Within scattering in proportion to the density of states in r2SCAN with spin-orbit coupling, rhombohedral NaGeAs [R3m, #160] (temperature: 900, doping: 20) is found to have a Seebeck coefficient at 900 K and an electron concentration of 10²⁰ cm⁻³ with a scattering rate proportional to the density of states of -194 μV K⁻¹ and a thermopower at p = 10²⁰ cm⁻³ and T = 900 K with a scattering rate proportional to the density of states of 225 μV K⁻¹.